- Al₅Zn (P4/mmm, tetragonal): r2SCAN interband ε2 at 3 eV 8.0, interband ε2 at 5 eV 1.4
- La₈GeSe₄S₃ (R-3m, rhombohedral): r2SCAN+rVV10 interband ε2 at 3 eV 4.0, interband ε2 at 5 eV 6.5
- GdRb₂F₆ (P-62m, hexagonal): r2SCAN interband ε2 at 0.5 eV 7.1, interband ε2 at 0.75 eV 4.1, interband ε2 at 1 eV 2.1, interband ε2 at 1.25 eV 0.94, interband ε2 at 1.5 eV 0.10, interband ε2 at 2 eV 0.03
- Zn₂PdSr₂ (C2/m, monoclinic): r2SCAN interband ε2 at 0.5 eV 70, interband ε2 at 0.75 eV 45, interband ε2 at 1 eV 35, interband ε2 at 1.25 eV 25, interband ε2 at 1.5 eV 16, interband ε2 at 2 eV 10